Calculated properties

At the r²SCAN level, a Ga atom (bonded to 4 O; 2.71 Å from the defect) at interstitial H (charge +1; as a hydroxyl; nearest metals Ga at 2.4 Å, Zn at 2.4 Å, Ga at 2.7 Å, Ga at 2.7 Å and Zn at 2.9 Å) in amorphous Ga-Zn-O with Ga:Zn = 1:1 (remark: such values missed their lab check; a learned potential made the glass; includes a lasting rearrangement of the glass) shows a quadrupole coupling C_Q of ⁷¹Ga of 13.6 MHz and a field-gradient asymmetry η of 0.72. At the HSE06 on r2SCAN geometries level, a Ga atom (bonded to 4 O; 3.01 Å from the defect) at interstitial H (charge -1; as a hydroxyl; nearest metals Zn at 2.3 Å, Ga at 2.3 Å, In at 2.5 Å, Ga at 2.8 Å and Ga at 3.0 Å) in amorphous In-Ga-Zn oxide (In:Ga:Zn = 1:4:1) (remark: such values missed their lab check; a learned potential made the glass; metals trap two of the electrons, and in HSE06 such forms are almost never as stable as charge +1) shows a quadrupole coupling C_Q of ⁷¹Ga of 15.4 MHz. According to r²SCAN, a Ga atom (bonded to 5 O; 3.14 Å from the defect) at interstitial H (charge -1; as H on metal; nearest metals Ga at 1.5 Å, Ga at 2.5 Å, Ga at 3.0 Å, Ga at 3.1 Å and Ga at 3.3 Å) in amorphous In-Ga-O with In:Ga = 1:2 (remark: such values missed their lab check; a learned potential made the glass; usually not the lowest form at this charge) has a quadrupole coupling C_Q of ⁷¹Ga of -13.4 MHz and a field-gradient asymmetry η of 0.55. According to r²SCAN, a Ga atom (neighbours O at 1.85, 1.86, 1.92 and 1.96 Å; nearest metal Ga at 3.03 Å; 3.26 Å from the defect) at interstitial H (charge +1; as a hydroxyl; nearest metals Ga at 2.4 Å, Ga at 2.5 Å, Ga at 2.8 Å, Ga at 3.0 Å and Ga at 3.1 Å) in amorphous Ga2O3 (remark: such values missed their lab check; a learned potential made the glass; includes a lasting rearrangement of the glass) has a quadrupole coupling C_Q of ⁷¹Ga of 15.6 MHz and a field-gradient asymmetry η of 0.62.